First-principles data

compound  functional  remark  work of separation per unit area [J/m²]
tetragonal CoPt (101) on a rock-salt PbPo (111) substrate  r2SCAN+rVV10  this method failed a lab check: work of separation  1.23